HSE06 ΔSCF on r²SCAN+rVV10 geometries gives an F atom (bonded to Ti of the surface; F-surface Ti 1.81 Å) of reacted NF3 (split into NO (with O from the slab, with no bond to the surface) and 3 × F (on Ti)) on clean anatase-TiO<sub>2</sub>(101) slab (at a coverage of 0.86/nm²) (remark: not checked against measurements; other products may be lower) a core-level F 1s binding-energy shift (relative to F bonded to N in gaseous NF3) of -5.32 eV.
PBE0-D3(BJ)//ωB97X-D3(BJ) gives the gas-phase ion-pair formation e⁻ + Hf(NMe2)3(OSiH3) → Hf(NMe2)3⁺ + SiH3O⁻ + e⁻ (remark: not checked against measurements) a thermochemical threshold energy at 0 K of 8.16 eV.
rev-vdW-DF2 gives the reaction Al(CH3CH(CH2)CH3)2(N(CH3)2)* → Al(CH3CH(CH2)CH3)2* + N(CH3)2* on Al-terminated D023-ZrAl3(110) (remark: this method missed its lab check) an activation barrier from the adsorbed reactant of 0.50 eV and an energy of the transition state relative to the gas-phase reactant of -1.54 eV.
HSE06 predicts that a Cd vacancy (VCd) in sphalerite-type cadmium(II) telluride (lowest-energy configuration for each charge state) (remark: not checked against measurements) has a change in formation energy at a hydrostatic volume change of -1.5% (charge -2, Fermi level at the valence band top) of -120 meV, a change in formation energy at a hydrostatic volume change of +1.5% (charge -2, Fermi level at the valence band top) of 97 meV, a change in formation energy at -2% biaxial strain in the (001) plane in the most favourable orientation (charge -2, Fermi level at the valence band top) of -231 meV, a change in formation energy at +2% biaxial strain in the (001) plane in the most favourable orientation (charge -2, Fermi level at the valence band top) of -101 meV, a change in formation energy at -1% strain under uniaxial stress along [110] in the most favourable orientation (charge -2, Fermi level at the valence band top) of -107 meV and a change in formation energy at +1% strain under uniaxial stress along [110] in the most favourable orientation (charge -2, Fermi level at the valence band top) of -24 meV.
HSE06//r²SCAN+rVV10 predicts that a rearranged form of amorphous Al2O3 with OH, after adsorbing 3.6 HF per nm² (1.11 nm² cell) (remark: a rebuilt layer, which a real surface needn't reach; one patch of a glass that a learned potential made) has a shift of the vacuum level from the unmodified surface (against the potential deep in the slab) of 0.88 eV.
CCSD(T)//ωB97X-D3(BJ) gives the gas-phase oxidative addition Pt(CH3)2(CO) + GeH4 → PtH(GeH3)(CH3)2(CO) (remark: the same calculation in ωB97M-V missed its lab check on transition metals' reaction enthalpies; a species has a lower, rearranged form; the bond is only partly broken in the product) a reaction enthalpy at 298 K of -82.6 kJ/mol.
HSE06 ΔSCF predicts that an added N atom (bonded to 1 Si at 1.70 Å, 2 Zn at 1.95 to 2.20 Å and 1 In at 2.13 Å; 0.3 Å into the amorphous InGaZnO4 from the interface) at an O vacancy with 2 N in place of 2 O beside it (charge 0; 1.0 Å into the amorphous InGaZnO4 from the interface) in a stack of amorphous InGaZnO<sub>4</sub> capped with amorphous SiO<sub>2</sub> (remark: atoms' shifts narrowly missed their lab check; one small model of the interface; includes a wider rearrangement of the stack) has a core-level N 1s binding energy (from the valence band maximum of amorphous InGaZnO4, calibrated to one measured line) of 393.66 eV.
rev-vdW-DF2 on r²SCAN+rVV10 geometries predicts that the reaction Si-O + NH3 → Si-NH2 + H-O of one molecule with one Si-O bond in amorphous phase of TiSi<sub>2</sub>O<sub>6</sub> (one bond selected for low product energy, r = 1.61 Å, CN(attacked Si) = 4 O, CN(leaving O) = 1 Si + 1 Ti, angle at the leaving atom 159°) (remark: not checked against measurements; a learned potential made the glass; other bonds change too; the search is unsure in glasses with a metal; includes a lasting rearrangement of the glass) has an energy of the molecule beside the bond before it reacts (relative to the free gas and the empty glass) of -0.53 eV.
HSE06 gives an N vacancy near the interface of Si3N4 on Si(001) (0.5 Å into the Si from interface 2, at a site bonded to 3 Si) (remark: one site in one model; the carrier is trapped on other atoms nearby; its rebonding leaves an atom further out short of a bond; not converged with the cell's size; this method missed its lab check) a transition level above valence band of Si (0/-1) of 0.43 eV, a transition level below conduction band of Si (0/-1) of 0.70 eV, a transition level above valence band of amorphous Si3N4 (0/-1) of 1.86 eV and a transition level below conduction band of amorphous Si3N4 (0/-1) of 2.58 eV.
r²SCAN-D4//ωB97X-D3(BJ) predicts that the gas-phase dissociative electron attachment e⁻ + Pd(NH2)(acac) → Pd(acac)⁻ + NH2 (acac: acetylacetonato) (remark: not checked against measurements) has a thermochemical threshold energy at 0 K of 1.74 eV.
HSE06 on r²SCAN geometries gives a Ga atom (neighbours O at 1.80 and 1.83 Å; H at 1.90 Å; nearest metal Zn at 2.83 Å; 1.9 Å from the defect) with the most spin in its sphere at an O vacancy holding one H (charge 0; as H on metal; the missing O was bonded to 2 Ga and 1 Zn; nearest metals Ga at 2.1 Å, Ga at 2.5 Å, Zn at 2.7 Å, Ga at 3.4 Å and In at 3.4 Å) in amorphous InGaZnO4 of low density (5.24 g/cm³) (remark: a learned potential made the glass; this form is never the stable one in HSE06) a net s spin on the atom (in its PAW sphere) of 0.179 electrons, a net p spin on the atom (in its PAW sphere) of 0.124 electrons and a net d spin on the atom (in its PAW sphere) of 0.008 electrons.
LAK on r²SCAN geometries gives an O atom (bonded to 3 Ga; 3.06 Å from the defect) at interstitial H (charge +1; as a hydroxyl; nearest metals Ga at 2.3 Å, Ga at 2.5 Å, In at 2.8 Å, Ga at 2.8 Å and In at 3.3 Å) in amorphous indium gallium oxide with an atomic In:Ga ratio of 1:5 (remark: such values missed their lab check; a learned potential made the glass; includes a lasting rearrangement of the glass) a quadrupole coupling C_Q of ¹⁷O of 4.69 MHz.